Computed values

| crystal | space group | system | functional | remark | conduction band minimum below the vacuum level [eV] | observed |
|---|---|---|---|---|---|---|
| anatase-type O2Zr(110) slab | - | 5.6 Å thick layer | DFT (LDA) | - | 3.0 | O2Zr (phase not stated): electron affinity = 2.5 eV |
| ordered InTe0.5Se0.5 | R3m | nanosheet, 2 layers thick | PBE+D3(BJ) | doubtful | 4.2 | - |
| PbS2Sn | Amm2 | nanosheet, 3 layers thick | HSE06@PBE | doubtful | 2.5 | - |
| wurtzite CdSe | P63mc | (10-10) surface, 7.6 Å film | DFT (PBE) | - | 4.4 | CdSe (hexagonal, P63mc): electron affinity = 4.95 eV |
| ordered In0.5Al0.5P0.5Sb0.5(11-20) slab | R3m | 8.4 Å thick layer | DFT (PBEsol) | - | 4.1 | - |
| CsO(010) slab | Immm | 12.7 Å thick layer | DFT (PBEsol) | - | 1.1 | - |
| rock-salt AlN(110) slab | - | 11.5 Å thick layer | DFT (LDA) | - | 3.6 | AlN (P63mc): electron affinity = 1.9 eV |
| wurtzite SeZn(10-10) slab | P63mc | 13.8 Å thick layer | PBE+D3(BJ) | - | 3.9 | SeZn (cubic, F-43m): electron affinity = 4.09 eV |
| ordered Mg0.75Zn0.25O(010) slab | C2/m | 7.5 Å thick layer | DFT (PBE) | - | 3.4 | - |
| GaGeTe | - | neutral Ge-on-Te antisite in a sheet, 24-atom cell | RPBE | doubtful | 4.4 | - |
| BiSbSe3 | - | nanosheet | DFT (PBE) | - | 5.0 | - |
| GeP | C2/m | nanosheet, number of layers: 1 | PBE+D3 | - | 4.2 | - |
| ordered Mg0.5Cd0.5Se(11-20) slab | R3m | 4.3 Å thick layer | HSE06@PBE | - | 3.4 | - |
| zinc-blende AlAs(110) slab | - | 8.1 Å thick layer | HSEsol | - | 4.1 | AlAs (F-43m): electron affinity = 3.5 eV (approximate value) |
| Bi2Pb3Sb4Te12 | - | nanosheet | DFT (r2SCAN) | - | 4.3 | - |
| SnBiSbTe4 | - | sheet | DFT (PBE) | - | 4.4 | - |
| ordered Bi2S1.5Se1.5 | C2/m | nanosheet, number of layers: 1 | PBE0@PBE | - | 4.7 | - |
| Li2N2Sn(10-11) slab | P-3m1 | 5.1 Å thick layer | PW91 | - | 2.7 | - |
| Ga4AlAs5 | Cm | (010) surface, 6.0 Å film | DFT (LDA) | - | 5.1 | - |
| cerussite (CO3Pb) | - | (010) surface, 10.3 Å thick layer | WC | - | 3.3 | - |
| CdCl2 | R-3m | nanosheet, number of layers: 1 | HSE06@PBE | - | 3.7 | - |
| Al2CaSi2(11-20) slab | P-3m1 | 8.3 Å thick layer | DFT (LDA) | - | 3.6 | - |
| LiNbO3(001) slab | C2/c | 19.6 Å thick layer | DFT (PBEsol) | - | 3.5 | LiNbO3 (R3c): electron affinity = 1.5 eV |
| ordered Hf0.5Ti0.5S2 | P2/m | nanosheet, 2 layers thick | DFT (LDA) | - | 6.0 | - |